Calculations on Sr4Zr3TiO12 in Im-3m with rigid-ion Morse (force field) (remark: doubtful: the cell and its end members may not have kept one structure) yield an alloy formation enthalpy from the Pm-3m parent compounds SrTiO3 and SrZrO3 of 9.324 meV per atom.